DFT results

We ran HSE06 with spin–orbit coupling on orthorhombic Rb2P3 [Fmmm] and found that its undoped electrical conductivity over relaxation time along the a axis at 600 K is 6e-06 ×10¹⁸ per Ω m s, its undoped electrical conductivity over relaxation time along the a axis at 900 K is 0.0010 ×10¹⁸ per Ω m s, its ratio of b-axis electrical conductivity to relaxation time at 600 K without doping is 1e-05 ×10¹⁸ per Ω m s, its ratio of b-axis electrical conductivity to relaxation time at 900 K without doping is 0.0016 ×10¹⁸ per Ω m s, its σc/τ (undoped, 600 K) is 9.8e-06 ×10¹⁸ per Ω m s and its σc/τ (undoped, 900 K) is 0.0012 ×10¹⁸ per Ω m s. We ran r2SCAN with spin–orbit coupling on triclinic P2S7 [P-1] and found that its σ/τ (undoped, best-conducting axis, 900 K) is 3.6e-05 ×10¹⁸ per Ω m s, its second-largest principal value of intrinsic σ/τ at 900 K is 3.2e-05 ×10¹⁸ per Ω m s and its smallest eigenvalue of the σ/τ tensor at zero doping and 900 K is 4.3e-06 ×10¹⁸ per Ω m s.